C (Fd3̄m, cubic), Hᵢ-Be_C complex, charge -1, Cs symmetry, atom: the defect's H, with 1 C and 1 Be as neighbours; r2SCAN meta-GGA; bond angle C-H-Be: 106 degrees